NiMoB2 (No. 11), (010) surface plane, 9.1 Å film; DFT-HSE06 (remark: doubtful: it includes the strain energy of another functional's geometry); γ_surf: 3.4 J/m2
Cu2GeTe3 (Cm), Nb substituting for Ge, 1 in 5; DFT-HSE06 (remark: doubtful: it includes the strain energy of another functional's geometry); substitution energy: 0.3 eV
Tl4Cr2F2ICl5 (C2/m); DFT-HSE06 (remark: doubtful); calculated energy band gap: 1.0 eV
Ta3Mo5 (Im-3m); DFT-HSE06; bulk modulus: 259 GPa
TiP2S6 (No. 146); GLLB-SC; average electron effective mass: 1.87 m_0
Al5Ag3 (No. 10), neutral Al-on-Ag antisite defect (next to 5 Ag and 7 Al), 32-atom cell; DFT-HSE06; density of states N(E) averaged over approximately E_F ± 0.4 eV: 0.260 states/eV per atom
CeSbTe, (001)-oriented slab, about 9 Å thick, with S for the outermost Te; DFT-PBEsol; density of states N(E) averaged over approximately E_F ± 0.2 eV: 3.010 states/eV per atom; spin polarisation near the Fermi level: 88.66 %; maximum local spin moment: 0.770 μB
Cd5S2Se3 (Cm), Mg substituting for Cd (site 4 of 5), 1 in 15; PBE0; calculated largest E_g near the Fermi energy: 2.318 eV; calculated energy gap between occupied and unoccupied states: 2.318 eV